Computed values

Task: estimate the r2SCAN meta-GGA result for Rb2Al2H3 [C2/m, No. 12].
Answer: energy above the convex hull of competing phases 62 meV per atom

Task: estimate the r2SCAN+U result for Mn3O2F2 [I41md, No. 109].
Answer: net spin moment 0.00 μB/atom

Q: What does r2SCAN+rVV10 give for Li2SnSiS4 [Cm, No. 8]?
A: The ΔHf is -1.02 eV per atom.

Q: What does r2SCAN+U give for NaCo2MnO6 [P1, No. 1]?
A: The mean atomic volume is 11.6 A^3/atom.

Q: What does r2SCAN meta-GGA give for Tl3YF6 [P21/c, No. 14]?
A: The calculated density is 6.64 g/cm³, the energy above the convex hull of competing phases is 48 meV per atom and the cohesive energy is 4.45 eV per atom.

Task: estimate the r2SCAN meta-GGA result for PbHgF3 [Cmce, No. 64].
Answer: mean atomic volume 16.9 A^3/atom

Q: What does r2SCAN meta-GGA give for CeFe3Al2 [Cmmm, No. 65]?
A: The maximum magnetic moment on an individual atom is 2.67 Bohr magnetons, the μ_0M_s is 0.75 T and the spin polarization ratio at the Fermi energy (absolute value) is 28 %.

Q: What does r2SCAN+U give for manganic fluoride [C2/m, No. 12]?
A: The maximum magnetic moment on an individual atom is 3.35 Bohr magnetons, the μ_0M_s is 0.87 T and the energy gain of the FM state over the most stable alternative spin configuration is 18 meV per magnetic atom.
When MnF3 (monoclinic, C2/c) is measured, the ordered moment is 4 μB (for Mn, 4.2 K).

Task: estimate the r2SCAN+rVV10 result for K2AgSbI6 [P-3, No. 147].
Answer: net spin moment 0.00 μB/atom

Task: estimate the HSE06 hybrid DFT result for Sc2CCl2 [R-3m, No. 166].
Answer: calculated minimum direct energy gap 2.03 eV

Task: estimate the r2SCAN meta-GGA result for Ti6InPb [P4/mmm, No. 123].
Answer: mean atomic volume 18.5 A^3/atom

Q: What does HSE06 hybrid DFT give for Sr2Cu3O4Cl2 [I4/mmm]?
A: The calculated minimum direct energy gap is 3.62 eV.

Q: What does r2SCAN+rVV10 give for CaNi3 [R-3m, No. 166]?
A: The maximum magnetic moment on an individual atom is 0.50 Bohr magnetons, the μ_0M_s is 0.21 T and the spin polarization ratio at the Fermi energy (absolute value) is 52 %.

Q: What does DFT (PBE) give for Th3C2N3 [Cm]?
A: The mean atomic volume is 16.7 A^3/atom.

Q: What does r2SCAN meta-GGA give for TbHf3Ni4 [Pmm2]?
A: The calculated density is 11.48 g/cm³, the energy above the convex hull of competing phases is 40 meV per atom and the DOS(EF) is 0.74 per eV per atom.

Q: What does r2SCAN meta-GGA give for YMnNi [P21/m, No. 11]?
A: The net spin moment is 0.00 μB/atom.